Simulation summary

reduced-density amorphous InGaZnO4 (ρ = 4.75 g cm⁻³), O atom (bonded to 2 In and 1 Ga; 2.96 Å from the defect) at an O vacancy (charge +2; the missing O was bonded to 2 In and 1 Zn; nearest metals In at 2.5 Å, Zn at 2.6 Å, In at 2.7 Å, Ga at 3.3 Å and Ga at 3.6 Å)
functional: LAK on r2SCAN geometries
remark: such values missed their lab check; a learned potential made the glass; the structure isn't a minimum in HSE06; includes a lasting rearrangement of the glass
NQCC C_Q for ¹⁷O: 4.62 MHz

amorphous Ga2O3, O atom (bonded to 4 Ga at 1.83 to 2.09 Å), defect-free, quenched sample 3
functional: LAK on r2SCAN geometries
remark: such values missed their lab check; a learned potential made the glass
NQCC C_Q for ¹⁷O: -2.97 MHz